Q: What does PET-OMAD-S (machine-learned potential) give for neutral V_Sn in cubic Sn3Ge5 (P-43m, cubic) (32-atom supercell, Ge-rich conditions)?
A: The formation energy is 2.1 eV.

Task: estimate the PBE result for Mg5Ge (R32).
Answer: volume per atom 21 Å³/atom

Q: What does SevenNet-0 (machine-learned potential) give for monoclinic Ti6CN5 (C2/m, monoclinic) (remark: without LO-TO splitting)?
A: The highest Γ-point phonon frequency is 592 cm-1.

Q: What does PBE give for a neutral Se-on-S antisite in NbWSSe3 (P3m1) (24-atom cell)?
A: The density of states N(E) averaged over approximately E_F ± 0.4 eV is 0.385 states/eV per atom.